DFT results

decomposition step of surface-bound cyclic CH₂CH₂CH₂CH₂CH₂CH₂CH₂CH to cyclic CH₂CH₂CH₂CH₂CH₂CH₂CHCH plus adsorbed H on Ru(0001) by r2SCAN+rVV10//rev-vdW-DF2 (remark: not checked against measurements) -> reaction energy for separately adsorbed reactants and products -0.78 eV
a-SiO₂ with 4.1 OH/nm², reaction O-H* + (O)2SiHCl* → (O)3SiH* + HCl (later ligand exchange; following O-H* + SiHCl3 → O-SiHCl2* + HCl and then O-H* + O-SiHCl2* → (O)2SiHCl* + HCl; the grafted Si is bonded to two O of the surface), surface supercell of 1.45 nm² by RPBE//r2SCAN+rVV10 (remark: not checked against measurements; may be largely strain; one patch of a glass that a learned potential made) -> reaction energy to the separated products 1.85 eV, pre-desorption reaction energy (to adsorbed products) 1.85 eV, energy needed to release the adsorbed product into the gas phase 0.00 eV
bare Mo(110), reaction MoO2Cl2 → MoO2Cl* + Cl* at a full inhibitor layer of trimethoxy(phenyl)silane (bound by SiPh(OMe)3 → SiC9H13O3* + ½ H2; 1.3 per nm²), less one molecule per cell,, 1.54 nm² cell by r2SCAN+rVV10 (remark: not checked against measurements) -> reaction energy from the separated reactants to the adsorbed products -5.51 eV
ligand detachment step Al(N(CH₃)₃)(a) → Al(a) + N(CH₃)₃(a) on the Ir(111) slab by rev-vdW-DF2 (remark: this method puts whole depositions too far uphill) -> reaction energy for separately adsorbed reactants and products 0.43 eV